Simulation summary

## Ni2GeSb (P-6m2)
DFT (PBEsol) results
lowest optical-branch frequency at the BZ center (negative for an imaginary mode): 144.0 cm⁻¹

## Ru3Mn3NbTa2Ti3 (Cmm2, No. 35)
PET-OMat-S (machine-learned potential) results
Voigt–Reuss–Hill shear modulus: 97.43 GPa
Young's modulus (Voigt–Reuss–Hill average): 253.1 GPa
frequency of the highest optical mode at Γ in the computed cell: 323.3 cm⁻¹
enthalpy of mixing ΔH_mix from the P4mm end members TiNbMnRu and TiTaMnRu: 0.821 meV/atom
Poisson's ratio from the Hill-averaged bulk and shear moduli: 0.299
polycrystalline P-wave velocity: 5.789 km s⁻¹

## PbInScBr6 (P312, No. 149)
hybrid DFT (HSE06) results
calculated smallest direct gap: 3.810 eV

## Al2BaTe2Se2 (Pnc2, No. 30)
r²SCAN+D4 results
remark: doubtful: it includes the strain energy of another functional's geometry
formation energy: -1.3 eV/atom

## La2AgIn3 (P3m1), at 4.5 GPa
AM05 results
average volume per atom: 25 Å³/atom

## Ag2CsF3 (Immm, No. 71)
DFT (PBEsol) results
remark: without LO-TO splitting
ω_max(Γ): 304 cm⁻¹

## Zr2TaSi6 (C222)
DFT (PBEsol) results
remark: without LO-TO splitting
ω_max(Γ): 388 cm⁻¹

## Rh3Ca2As (R-3m, No. 166), +1% equibiaxial strain in (0001)
HSE12s results
density of states within about 0.2 eV of the Fermi energy: 0.398 states/eV per atom
elastic strain energy: 2.235 meV/atom
mean in-plane stress (negative in compression): 1.968 GPa

## Pd3AuW2 (Pmm2, No. 25), uniaxial strain ε = +2.4% along [001]
DFT (r2SCAN) results
maximum distance from Pd to its first-shell neighbors: 2.960 angstrom
mean transverse normal strain: -0.668 %

## WTaGe (P4/nmm, No. 129)
BEEF-vdW results
formation energy: 0.0 eV/atom

## CuAg2AsTe4 (I-4, No. 82)
hybrid DFT (HSE06) results
average volume per atom: 30 Å³/atom

## ZrBaS3 (C2/m, No. 12)
rev-vdW-DF2 results
average volume per atom: 26 Å³/atom

## Ru2BaBP (I4mm, No. 107)
DFT (PBEsol) results
remark: without LO-TO splitting
ω_max(Γ): 548 cm⁻¹

## TiCu4Te4 (I-42m, No. 121), uniaxial strain ε = +0.75% along [110]
DFT (r2SCAN) results
lowest optical-branch frequency at the BZ center (negative for an imaginary mode): 63.60 cm⁻¹
one-third of the trace of the high-frequency dielectric tensor: 11.82
mean long-wavelength refractive index: 3.439

## PdK2O3 (C2/m, No. 12)
SevenNet-l3i5 (machine-learned potential) results
formation energy: -0.8 eV/atom

## Ga4Se3S (P6_3mc, No. 186), -1.2% equibiaxial strain in (0001)
HSE06+D3(BJ) results
average volume per atom: 23 Å³/atom